Computed values

With LAK on r2SCAN geometries, we obtain for an O atom (bonded to 3 Ga; 2.83 Å from the defect) at an O vacancy holding one H (charge +1; as H on metal; the missing O was bonded to 3 Ga; nearest metals Ga at 1.8 Å, Ga at 2.3 Å, Ga at 3.1 Å, Zn at 3.1 Å and Ga at 3.5 Å) in amorphous Ga-Zn-O with Ga:Zn = 5:1 (remark: such values missed their lab check; a learned potential made the glass) a ¹⁷O quadrupolar coupling constant C_Q of 5.48 MHz.
With HSE06 on r2SCAN geometries, we obtain for an O atom (bonded to 3 In; to 4 In without the defect; 3.41 Å from the defect) at interstitial H (charge -1; as H on metal; nearest metals In at 1.7 Å, In at 2.5 Å, In at 3.1 Å, In at 3.3 Å and In at 3.4 Å) in amorphous In-Zn oxide (In:Zn = 5:1) (remark: such values missed their lab check; a learned potential made the glass; usually not the lowest form at this charge; includes a lasting rearrangement of the glass) a ¹⁷O quadrupolar coupling constant C_Q of 4.03 MHz.
Calculations on an O atom (bonded to 3 Ga at 1.85 to 1.89 Å) in amorphous In-Ga-O with In:Ga = 1:5 (melt-quench model no. 6, without defects) with DFT-r2SCAN (remark: such values missed their lab check; a learned potential made the glass) yield a ¹⁷O quadrupolar coupling constant C_Q of 6.60 MHz and an electric field gradient asymmetry parameter of 0.20.
Calculations on an O atom (bonded to 2 In and 2 Ga at 1.85 to 2.20 Å) in amorphous In-Ga-Zn oxide (In:Ga:Zn = 1:4:1) (defect-free, quenched sample 6) with DFT-r2SCAN (remark: such values missed their lab check; a learned potential made the glass) yield a ¹⁷O quadrupolar coupling constant C_Q of 3.70 MHz and an electric field gradient asymmetry parameter of 0.44.
With HSE06 on r2SCAN geometries, we obtain for an O atom (bonded to 2 In, 1 Ga and 1 Zn at 1.87 to 2.30 Å) in amorphous multicomponent oxide with In, Ga and Zn cations in a mole ratio of 2:3:1 (melt-quench model no. 5, without defects) (remark: such values missed their lab check; a learned potential made the glass) a ¹⁷O quadrupolar coupling constant C_Q of -2.18 MHz.
Calculations on an O atom (bonded to 2 In and 1 Ga; 3.03 Å from the defect) at interstitial H (charge +1; as a hydroxyl; nearest metals Ga at 2.4 Å, In at 2.6 Å, Ga at 2.8 Å, Ga at 2.9 Å and In at 3.0 Å) in amorphous In-Ga-O with In:Ga = 2:1 with DFT-r2SCAN (remark: such values missed their lab check; a learned potential made the glass) yield a ¹⁷O quadrupolar coupling constant C_Q of 5.32 MHz and an electric field gradient asymmetry parameter of 0.88.
With HSE06 on r2SCAN geometries, we obtain for an O atom (bonded to 1 In and 3 Zn; 3.43 Å from the defect) (the lower in coupling of 2 such) at an O vacancy holding one H (charge -1; as H on metal; the missing O was bonded to 1 In and 2 Zn; nearest metals Zn at 1.7 Å, In at 1.9 Å, Zn at 2.0 Å, Zn at 3.1 Å and Zn at 3.4 Å) in amorphous In-Zn oxide (In:Zn = 1:1) (remark: such values missed their lab check; a learned potential made the glass; it may ionize in a larger cell; metals trap two of the electrons, and in HSE06 such forms are almost never as stable as charge +1) a ¹⁷O quadrupolar coupling constant C_Q of -2.06 MHz.
With LAK on r2SCAN geometries, we obtain for an O atom (bonded to 1 In, 1 Ga and 2 Zn; 3.59 Å from the defect) at an O vacancy holding two H (charge 0; as two H on metals; the missing O was bonded to 3 In and 1 Ga; nearest metals In at 2.1 Å, Ga at 2.2 Å, In at 2.4 Å, In at 2.4 Å and Ga at 3.7 Å) in amorphous multicomponent oxide with In, Ga and Zn cations in a mole ratio of 3:2:1 (remark: such values missed their lab check; a learned potential made the glass; the sign means little, as η is near 1) a ¹⁷O quadrupolar coupling constant C_Q of -2.85 MHz.
With LAK on r2SCAN geometries, we obtain for an O atom (bonded to 2 In and 1 Ga; 2.88 Å from the defect) at an O vacancy holding one H (charge +1; as H on metal; the missing O was bonded to 1 In and 2 Ga; nearest metals Ga at 1.9 Å, In at 2.2 Å, Ga at 2.3 Å, Ga at 3.1 Å and Ga at 3.7 Å) in amorphous In-Ga-O with In:Ga = 1:2 (remark: such values missed their lab check; a learned potential made the glass) a ¹⁷O quadrupolar coupling constant C_Q of 5.64 MHz.
Calculations on an O atom (bonded to 3 Ga; 2.83 Å from the defect) at an O vacancy holding one H (charge -1; as H on metal; the missing O was bonded to 1 In and 2 Ga; nearest metals Ga at 1.7 Å, Ga at 2.1 Å, Ga at 2.5 Å, In at 3.2 Å and In at 3.4 Å) in amorphous multicomponent oxide with In, Ga and Zn cations in a mole ratio of 1:2:1 with LAK on r2SCAN geometries (remark: such values missed their lab check; a learned potential made the glass; metals trap two of the electrons, and in HSE06 such forms are almost never as stable as charge +1; includes a lasting rearrangement of the glass; the sign means little, as η is near 1) yield a ¹⁷O quadrupolar coupling constant C_Q of -2.91 MHz.
With DFT-r2SCAN, we obtain for an O atom (bonded to 1 Ga and 3 Zn at 1.86 to 2.08 Å) in amorphous multicomponent oxide with In, Ga and Zn cations in a mole ratio of 1:3:6 (melt-quench model no. 6, without defects) (remark: such values missed their lab check; a learned potential made the glass) a ¹⁷O quadrupolar coupling constant C_Q of -3.12 MHz and an electric field gradient asymmetry parameter of 0.68.
With DFT-r2SCAN, we obtain for an O atom (bonded to 2 In and 2 Zn; to 1 In and 2 Zn without the defect; 3.53 Å from the defect) at an O vacancy holding one H (charge +1; as H on metal; the missing O was bonded to 2 In and 1 Zn; nearest metals Zn at 1.8 Å, In at 2.1 Å, In at 2.6 Å, In at 3.7 Å and Zn at 3.8 Å) in amorphous In-Zn-O with In:Zn = 2:1 (remark: such values missed their lab check; a learned potential made the glass; includes a lasting rearrangement of the glass) a ¹⁷O quadrupolar coupling constant C_Q of 5.26 MHz and an electric field gradient asymmetry parameter of 0.03.
With LAK on r2SCAN geometries, we obtain for an O atom (bonded to 2 In and 1 Ga; 3.02 Å from the defect) at an O vacancy holding one H (charge -1; as H on metal; the missing O was bonded to 3 In; nearest metals In at 1.7 Å, In at 1.8 Å, In at 2.2 Å, Zn at 3.1 Å and In at 3.2 Å) in amorphous InGaZnO4 (remark: such values missed their lab check; a learned potential made the glass; it may ionize in a larger cell; metals trap two of the electrons, and in HSE06 such forms are almost never as stable as charge +1) a ¹⁷O quadrupolar coupling constant C_Q of 4.33 MHz.
With DFT-r2SCAN, we obtain for an O atom (bonded to 3 Ga; 3.62 Å from the defect) at an O vacancy (charge 0; the missing O was bonded to 3 Ga; nearest metals Ga at 1.4 Å, Ga at 1.7 Å, Ga at 2.3 Å, Ga at 3.3 Å and Ga at 3.4 Å) in amorphous Ga2O3 (remark: such values missed their lab check; a learned potential made the glass; includes a lasting rearrangement of the glass) a ¹⁷O quadrupolar coupling constant C_Q of 5.64 MHz and an electric field gradient asymmetry parameter of 0.30.
Calculations on an O atom (bonded to 2 In and 2 Ga; 3.88 Å from the defect) at an O vacancy with one H 2.5 Å away (charge -1; as H on metal; the missing O was bonded to 2 In, 1 Ga and 1 Zn; the metals nearest to the vacant site are In at 1.8 Å, In at 1.9 Å, Ga at 2.3 Å, Zn at 2.5 Å and Zn at 3.7 Å) in amorphous multicomponent oxide with In, Ga and Zn cations in a mole ratio of 1:3:2 with DFT-r2SCAN (remark: such values missed their lab check; a learned potential made the glass; metals trap two of the electrons, and in HSE06 such forms are almost never as stable as charge +1; the sign means little, as η is near 1) yield a ¹⁷O quadrupolar coupling constant C_Q of -1.97 MHz and an electric field gradient asymmetry parameter of 0.96.
Calculations on an O atom (bonded to 3 In and 1 Zn; 3.72 Å from the defect) at interstitial H (charge -1; as a hydroxyl; nearest metals Zn at 2.4 Å, Zn at 2.5 Å, In at 2.7 Å, In at 3.0 Å and Zn at 3.1 Å) in amorphous multicomponent oxide with In, Ga and Zn cations in a mole ratio of 5:1:3 with LAK on r2SCAN geometries (remark: such values missed their lab check; a learned potential made the glass; it may ionize in a larger cell; metals trap two of the electrons, and in HSE06 such forms are almost never as stable as charge +1) yield a ¹⁷O quadrupolar coupling constant C_Q of 1.58 MHz.
Calculations on an O atom (bonded to 2 Ga and 1 Zn; 2.83 Å from the defect) at interstitial H (charge -1; as H on metal; nearest metals Ga at 1.6 Å, Ga at 2.7 Å, Zn at 3.0 Å, Zn at 3.0 Å and Ga at 3.1 Å) in amorphous Ga-Zn-O with Ga:Zn = 2:1 with DFT-r2SCAN (remark: such values missed their lab check; a learned potential made the glass; usually not the lowest form at this charge) yield a ¹⁷O quadrupolar coupling constant C_Q of 5.44 MHz and an electric field gradient asymmetry parameter of 0.55.
Calculations on an O atom (bonded to 4 In; 2.73 Å from the defect) at interstitial H (charge -1; as a hydroxyl; nearest metals Zn at 2.4 Å, Zn at 2.4 Å, In at 2.6 Å, In at 2.7 Å and Zn at 2.7 Å) in amorphous In-Zn oxide (In:Zn = 1:2) with DFT-r2SCAN (remark: such values missed their lab check; a learned potential made the glass; it may ionize in a larger cell; metals trap two of the electrons, and in HSE06 such forms are almost never as stable as charge +1; includes a lasting rearrangement of the glass) yield a ¹⁷O quadrupolar coupling constant C_Q of -3.31 MHz and an electric field gradient asymmetry parameter of 0.14.
Calculations on an O atom (bonded to 4 Zn; 2.93 Å from the defect) at interstitial H (charge -1; as a hydroxyl; nearest metals Zn at 2.3 Å, Zn at 2.3 Å, Ga at 2.4 Å, Zn at 2.4 Å and Zn at 2.6 Å) in amorphous Ga-Zn oxide (Ga:Zn = 1:5) with DFT-r2SCAN (remark: such values missed their lab check; a learned potential made the glass; it may ionize in a larger cell; metals trap two of the electrons, and in HSE06 such forms are almost never as stable as charge +1) yield a ¹⁷O quadrupolar coupling constant C_Q of 1.71 MHz and an electric field gradient asymmetry parameter of 0.47.